1. clean Si(001)-2×1, with its top two layers of Ge, reaction GeH4(g) → GeH3* + H* (dissociative adsorption) at the two atoms of one dimer (bare Ge and bare Ge), 2.36 nm² cell: transition-state theory on rev-vdW-DF2//r2SCAN+rVV10 (remark: r2SCAN+rVV10 missed its lab check on barriers) log10 of the rate constant of crossing the barrier in s⁻¹ (from the adsorbed state, 800 °C) 8.8